First-principles data

Ti$_{2}$CuNiAl$_{10}$ (Pm) by mBEEF (remark: doubtful: it includes the strain energy of another functional's geometry) => formation energy referenced to the R3m phases of TiCuAl$_{5}$ and TiNiAl$_{5}$ 2.131 meV/atom